With r2SCAN meta-GGA, we obtain for an O atom (bonded to 2 In and 1 Ga at 1.82 to 2.17 Å) in amorphous indium gallium oxide with an atomic In:Ga ratio of 1:2 (defect-free, melt-quenched sample 3) (remark: such values missed their lab check; a learned potential made the glass) a ¹⁷O NMR quadrupolar coupling parameter C_Q of 4.35 MHz and a ηQ of 0.41. Calculations on the etch step F2(g) → 2 F (together on 1 S) (F2 breaking its F-F bond) on monolayer WS2 (1.39 nm² supercell) with r2SCAN+rVV10 yield a change in surface-normal dipole per cell with products adsorbed vs. the pre-reaction surface (outward positive) of -0.21 e Å. With HSE06 hybrid DFT, we obtain for a Rh-on-As substitution (Rh_As) in α-As2Se3 (4e Wyckoff site, 3 Se neighbours, mean distance 2.42 Å) a shortest Rh–Se separation, defect charge -2 of 2.38 Å, a displacement of Rh from the lattice site in charge state -2 of 0.13 Å, a shortest Rh–As separation, defect charge -4 of 2.36 Å and a displacement of Rh from the lattice site in charge state -4 of 1.32 Å. With RPBE, we obtain for the Mn monomer at an A step (square microfacet) on Hf(0001) (remark: the same calculation in r2SCAN+rVV10 missed its lab check on metal adatoms; functionals disagree on its spin; the slab's magnetism may be an artefact) an atomic adsorption energy at the ascending step edge, relative to the free atom (negative if bound) of -3.167 eV. Calculations on an O atom (bonded to 1 In and 2 Ga at 1.83 to 2.16 Å) in amorphous In-Ga-Zn oxide (In:Ga:Zn = 1:4:1) (defect-free, quenched sample 7) with r2SCAN meta-GGA (remark: such values missed their lab check; a learned potential made the glass) yield a ¹⁷O NMR quadrupolar coupling parameter C_Q of 4.73 MHz and a ηQ of 0.26. Calculations on the gas-phase ligand-exchange reaction MoOCl3 + Zn(C2H5)2 → MoO(C2H5)Cl2 + Zn(C2H5)Cl with transition-state theory with Eckart tunneling on ωB97M-V//ωB97X-D3(BJ) (remark: not checked against measurements; a lower saddle may exist; overstated, as the saddle lies below the reactants) yield a log10 rate constant (cm3 molecule-1 s-1, 100 °C, high-P limit) of -14.1, a log10 rate constant (cm3 molecule-1 s-1, 200 °C, high-P limit) of -14.6, a log10 rate constant (cm3 molecule-1 s-1, 300 °C, high-P limit) of -14.9 and a log10 rate constant (cm3 molecule-1 s-1, 400 °C, high-P limit) of -15.1. Calculations on a B-on-N antisite defect (B_N) in hexagonal BN (at the measured lattice, charge +1, spin 1/2, about C1 symmetry, nucleus: N with 3 B at 1.44 to 1.47 Å, 2.56 Å from the atom with the most spin) with HSE06 hybrid DFT (remark: the state is in doubt) yield a smallest-magnitude principal value of the ¹⁴N hyperfine tensor of 10.8 MHz, a nitrogen-14 hyperfine interaction tensor eigenvalue with the middle absolute value of 11.1 MHz, a principal ¹⁴N hyperfine coupling constant of largest magnitude of 21.6 MHz and a core-polarization contribution to the ¹⁴N isotropic hyperfine coupling constant of -2.95 MHz. With HSE06 hybrid DFT, we obtain for a S–S defect pair (S_O–S_O) in monoclinic HfO2 [P2_1/c] (charge -1, spin 1/2, on the O site with 3 Hf at a mean 2.08 Å and the O site with 3 Hf at a mean 2.08 Å, about C1 symmetry, nucleus: O with 3 Hf at 2.00 to 2.13 Å, 3.28 Å from the atom with the most spin) a ¹⁷O principal hyperfine coupling constant (smallest in magnitude) of -7.07 MHz, an oxygen-17 hyperfine interaction tensor eigenvalue with the middle absolute value of -7.20 MHz, a principal component of A(¹⁷O) with the largest absolute value of -21.5 MHz and a core-polarization contribution to the ¹⁷O isotropic hyperfine coupling constant of 3.22 MHz. With r2SCAN with half a core hole, we obtain for an O atom (neighbours Ga at 1.91 Å (which has 4 O), Ga at 1.97 Å (4 O), Ga at 2.09 Å (5 O), Zn at 2.25 Å (4 O); 2.0 Å from the defect) at an O vacancy (charge +2; the missing O was bonded to 2 Ga and 1 Zn; nearest metals Zn at 1.9 Å, Ga at 1.9 Å, Ga at 3.0 Å, Zn at 3.3 Å and Ga at 3.5 Å) in amorphous gallium zinc oxide with an atomic Ga:Zn ratio of 2:1 (spectrum broadened by 1 eV, photon energies calibrated using the experimental ZnO peak) (remark: such values missed their lab check; a learned potential made the glass) a leading-edge position of the O K-edge XAS at σ_abs = 0.25 Mb of 532.37 eV, an O K-edge absorption centroid position in the 528–548 eV window of 538.84 eV, an oxygen K-edge absorption peak energy (1st of 3 peaks) of 534.9 eV, an O K-edge NEXAFS peak energy (2nd peak out of 3) of 539.3 eV and an energy position of peak 3 of 3 in the O K-edge absorption spectrum of 543.6 eV. With HSE06 hybrid DFT, we obtain for the Ti vacancy (V_Ti) in anatase (TiO2) (net spin moment: 0 μB for charge -2, 1 μB for charge -3, metastable defect configuration for charge -2) (remark: one charge is never the lowest (negative U)) a transition level ε(2-/3-) measured from the VBM of 1.65 eV and a transition level ε(2-/3-) measured down from the CBM of 2.02 eV. Calculations on an O atom (bonded to 2 In and 2 Ga; 3.49 Å from the defect) at an O vacancy with one H 2.0 Å away (charge -1; as H on metal; the missing O was bonded to 3 In and 1 Ga; the metals nearest to the vacant site are Ga at 1.8 Å, In at 1.8 Å, In at 2.2 Å, In at 2.4 Å and Ga at 3.8 Å) in a-In–Ga–Zn–O with cation ratio In:Ga:Zn = 3:2:1 with r2SCAN meta-GGA (remark: such values missed their lab check; a learned potential made the glass; it may ionize in a larger cell; metals trap two of the electrons, and in HSE06 such forms are almost never as stable as charge +1) yield a ¹⁷O NMR quadrupolar coupling parameter C_Q of 3.27 MHz and a ηQ of 0.78. With RPBE, we obtain for a Cl–O defect pair (Cl_S–O_S) in 2H-MoS2 [P6_3/mmc] (2H polytype, at the measured lattice, charge +1, C3v symmetry, local vibrational mode: the highest of 3) a mode frequency (harmonic) of 511 cm^-1. With r2SCAN on HSE06 geometries, we obtain for a Nb–Zn defect pair (Nb_Sn–Zn_Sn) in rutile SnO2 (net charge 0, electron spin 1/2, roughly Cs local symmetry) a total net spin on niobium atoms of 0.00 electrons, a total net spin on oxygen atoms of 1.03 electrons, a total net spin on tin atoms of -0.02 electrons and a total net spin on zinc atoms of -0.01 electrons. With DD-r2SCAN, we obtain for a Re-on-Zn substitution (Re_Zn) in wurtzite ZnO (net magnetization 2 μB (q = +3), 3 μB (q = +2)) (remark: from an extrapolated curve; such barriers missed their lab check, and real ones can be far lower) a classical e⁻ capture barrier (CCD curve crossing, q_initial = +3) of 0.04 eV, a ΔEb for e⁻ capture (Marcus), initial charge state +3 of 0.04 eV and an activation barrier for capture of a hole at charge +2, Marcus model of 0.14 eV. Calculations on gaseous GaH3(NMe3) (name: trihydrido(trimethylamine)gallium) with binary-encounter-Bethe (BEB) theory on G0W0 levels//ωB97X-D3(BJ) (remark: this method missed its lab check) yield a total electron-impact ionization cross section at the peak of 15.4 Å². Calculations on the reaction Ru(CH2CHCHCH2)(PhEt)* → Ru(CH2CHCHCH)(PhEt)* + H* on Ru(0001) precovered with 7.5 CO per nm² (1.59 nm² cell, PhEt: ethylbenzene) with rev-vdW-DF2 (remark: this method missed its lab check on clean surfaces' barriers; an adsorbate's ring lies on the surface, and has nearly left its metal; an adsorbed state may be short-lived) yield a barrier height from the adsorbed reactant to the transition state of 0.49 eV. With r2SCAN molecular dynamics, we obtain for one impact of a neutral 25 eV Xe atom on GaN(0001), with three Cl for every four top Ga atoms (incident along the normal, on a line that passes 1.42 Å from Cl 1.8 Å above the top and 0.16 Å from Ga 0.1 Å below the top, slab at 0 K, depths below the host's highest atom, negative above it) (remark: one trajectory, not a mean) a projectile's kinetic energy 78.9 fs into the simulation of 7.60 eV, a projectile's kinetic energy 87.4 fs into the simulation of 4.36 eV, a projectile's kinetic energy 154.3 fs into the simulation of 0.26 eV, a projectile's kinetic energy 275 fs into the simulation of 2.07 eV, a projectile's kinetic energy 381.7 fs into the simulation of 2.67 eV and a projectile's kinetic energy 440.6 fs into the simulation of 3.17 eV. Calculations on gaseous Ru(CO)(CNMe) (name: carbonyl(methyl isocyanide)ruthenium) with binary-encounter-Bethe (BEB) theory on G0W0 levels//ωB97X-D3(BJ) (remark: not checked against measurements; a ground state's spin is unsure) yield a 8 eV total electron ionisation (EI) cross-section of 0.524 Å², a 10 eV total electron ionisation (EI) cross-section of 1.85 Å², a 12 eV total electron ionisation (EI) cross-section of 3.11 Å², a 15 eV total electron ionisation (EI) cross-section of 5.15 Å², a 20 eV total electron ionisation (EI) cross-section of 8.87 Å² and a 30 eV total electron ionisation (EI) cross-section of 13.9 Å². With GGA-PBEsol, we obtain for polar orthorhombic (Pca21) HfO2 with La on 6.25% of the cation sites and Ta on 6.25% of the cation sites ((001) film, -2% biaxial strain, Hf28La2Ta2O64 SQS cell, homogeneous polarization switching via the tetragonal phase) (remark: the same calculation in r2SCAN+rVV10 missed its lab check; real films switch at far lower fields) an Ec,int from the path's maximum slope, forward direction of 14.9 MV/cm and an Ec,int from the path's maximum slope, backward direction of 14.8 MV/cm. Calculations on an I atom (bonded to Ti, and to 2 Rh of the surface) of intact adsorbed TiI4 on bare Rh(111) (coverage 1.01 per nm²) with r2SCAN on r2SCAN+rVV10 geometries (remark: partly dissociated, with a bond stretched by over 18%; at best metastable, as a reacted form is lower) yield a Bader charge on I in the ground state of -0.29 e, a q_Bader(I) with the core hole (hole charge included) of 0.00 e and a core-hole-induced increase in the adsorbate's Bader electron count (overestimates CT) of 0.82. With DD-PBE0 on HSE06 geometries, we obtain for Tc incorporated on the Ga sublattice in beta-gallia (charge +1, spin 3/2, on the Ga site with 6 O at a mean 2.00 Å, about Cs symmetry, nucleus: Ga with 6 O at 1.92 to 2.13 Å, 3.1 Å from the atom with the most spin, mean of 2 alike) a CQ(⁶⁹Ga) of 11.7 MHz and a Voronoi spin population of the atom of 0.008 electrons. With PBEsol on r2SCAN+rVV10 geometries, we obtain for Ca-substituted Ruddlesden-Popper Sr5Ti4O13 (4 Ca on Sr sites per 2 f.u.) (lowest-energy configuration found, zero stress, SG C2221, ideal RP-cell axes a ≤ b) (remark: this method missed its lab check) an ε∞ along a of 5.89, an electronic dielectric constant ε∞ along b of 5.89 and an ε∞ along c of 5.69. With r2SCAN+rVV10 on rev-vdW-DF2 geometries, we obtain for an ordered monolayer of the thiol C12H23F3S (R-SH → RS* + ½ H2, R = 12,12,12-trifluorododecyl) on pristine Ta(110) (coverage 4.35 molecules nm⁻², 1 per surface cell) (remark: this kind of calculation missed its lab check; such changes were mostly too negative) a work function change upon coating of -1.28 eV. With B3LYP-D4/C-PCM with no outer waters, we obtain for the water-solvated [Fe(CH2N5)(OH)(H2O)4] complex (octahedral, quintet, ligand bound by 1 ring N; ligand, in any protonation state: 5-aminotetrazolate) an O–H bond length for the most positively charged H of 0.970 Å, a zero-point energy of 425.3 kJ/mol and a number of atoms coordinated to Fe of 6.